Simulation summary

- GaFe22B6(111) (Fm-3m): RPBE (remark: on the Fe6Ga side of (111), next to Fe and Ga) E_ads(dissociated N2, adjacent fragments, RPBE) -0.49 eV
- Tc7Zr4Ge6(110) (Im-3m): RPBE (remark: on the Tc side of (110), next to Tc and Zr) E_ads(dissociated N2, adjacent fragments, RPBE) -0.71 eV
- AlCoY(101) (Pnma): RPBE (remark: on (101), next to Al, Co and Y) E_ads(dissociated N2, adjacent fragments, RPBE) -2.15 eV
- CoZrSi(101) (Pnma): RPBE (remark: on (101), next to Co, Si and Zr) E_ads(dissociated N2, adjacent fragments, RPBE) -1.12 eV
- CoRe3(10-10) (P63/mmc): RPBE (remark: on (10−10), next to Co and Re) E_ads(dissociated N2, adjacent fragments, RPBE) -1.48 eV
- IrOs2FeMn2(100) (Pmma): RPBE (remark: on (100), next to Fe, Ir, Mn and Os) E_ads(dissociated N2, adjacent fragments, RPBE) -1.20 eV